DFT results

Task: estimate the rev-vdW-DF2 result for the reaction (CH3)2NNH2* → N(CH3)2* + NH2* on Mo(110) precovered with 4.5 N(CH3)2 per nm² (1.12 nm² surface supercell) (remark: this method missed its lab check on clean surfaces' barriers; the layer rearranges into a higher form than its reference, and a lower one may exist; any barrier to entering the layer is left out; only an estimate, as no saddle converged).
Answer: energy of the transition state relative to the gas-phase reactant 0.13 eV